Calculated properties

α-cristobalite SiO2(101) with 4.9 single silanols per nm², loss peak (mostly the antisymmetric deformation of CH3 bonded to Si) in the infrared difference spectrum (after less before, reacting groups only, field normal to the surface, 20 cm-1 line width) of the step O-SiMe3* + SiH2Cl2 → O-SiH2Cl* + SiMe3Cl (earlier: SiMe3(NMe2) binds at O-H and loses NMe2 as HNMe2), 1.6 nm² cell | r2SCAN+rVV10 (remark: not checked against measurements; the product may have lower forms) | infrared (IR) absorption intensity lost per simulation cell, as for one line of the same height 6.3 km/mol